formula; symmetry; case; method; remark; result
Si; Fd-3m, #227; substitutional Te on the Si site at the 90° Shockley partial dislocation, Burgers vector 1/6⟨112⟩, line along ⟨110⟩, glide plane (111), core structure: glide set, with the single-period reconstruction, one defect per 15.4 Å of line; DFT-r2SCAN; "this method missed its lab check; the clean core has a lower form, which was corrected for"; "binding energy to the dislocation (positive if they attract, Fermi level at mid-gap, charge 0 at the core and +2 in the bulk) 1.17 eV; binding energy to the dislocation (positive if they attract, charge +1) 1.04 eV; binding energy to the dislocation (positive if they attract, charge 0) 1.49 eV"
CSi; P63mc, #186; Ni_Si at the Si core of the basal-plane 90° Shockley partial dislocation, 4H polytype, Burgers vector 1/3⟨1-100⟩, line along ⟨11-20⟩, glide plane (0001), core structure: glide set, with the single-period reconstruction, one defect per 12.3 Å of line; HSE06 on r2SCAN geometries; the same calculation in r2SCAN missed its lab check in Si; "binding energy to the dislocation (positive if they attract, charge -1) 2.17 eV; binding energy to the dislocation (positive if they attract, charge +1) 3.42 eV; binding energy to the dislocation (positive if they attract, charge 0) 2.80 eV"
Ge; Fd-3m, #227; Ni interstitial at the 90° Shockley partial dislocation, Burgers vector 1/6⟨112⟩, line along ⟨110⟩, glide plane (111), core structure: glide set, with the double-period reconstruction, one defect per 16.1 Å of line; HSE06 on r2SCAN geometries; "the same calculation in r2SCAN missed its lab check in Si; an electronic state is unsure"; binding energy to the dislocation (positive if they attract, charge 0) 0.60 eV